First-principles data

| crystal | case | method | ⟨Mo–C⟩ [Å] | intermolecular d_min(H···H) [Å] | shortest intermolecular C···H distance [Å] | intermolecular d_min(C···C) [Å] |
|---|---|---|---|---|---|---|
| solid Mo(C16H20)(Me)2 (C16H20 has SMILES CC(C)(c1ccc[cH-]1)C(C)(C)c1ccc[cH-]1) | molecular crystal, space group P21/c, 4 formula units per primitive cell, hypothetical packing copied from the W analogue | rev-vdW-DF2 | 2.298 | 2.04 | 2.67 | 3.34 |